Simulation summary

Crystal	Space group	Case	Functional	Remark	Total magnetic moment per cell [μB]	max. atomic spin moment m_s [μB]
Al2Fe3W2	R3m	nickel substitutional on iron (site 1 of 3), 1 in every 12 substituted	DFT-LDA	doubtful	0.443	0.065
ZrGeO4	I4_1/a	cobalt substitutional on zirconium, 25% Co doping	r2SCAN meta-GGA	-	5	3.204
Ga7P2As4Sb	R3m	lead substitutional on gallium (site 3 of 7), 1 in every 21 substituted	r2SCAN meta-GGA	doubtful	0.375	0.063
Ga3In3As2Sb4	P3m1	neutral indium monovacancy (site 1 of 3), 36-site supercell	r2SCAN meta-GGA	doubtful	0.333	0.047
VTiW2O8	Pmm2	neutral vanadium interstitial, 24-site supercell	HSEsol	-	8.081	2.364
Sc2Ba2O5	P4/mmm	strontium substitutional on scandium, 1 in every 8 substituted	GAM	-	1	0.179
enargite-type Cu3PSe4	-	manganese substitutional on copper (site 2 of 2), 1 in every 12 substituted	TPSSh	-	4	4.203
MgK2C2O6	R-3m	silver substitutional on magnesium, 1 in every 4 substituted	rev-vdW-DF2	doubtful: the moment doesn't fit the electron count, so bands are partly filled on this k-mesh	0.718	0.288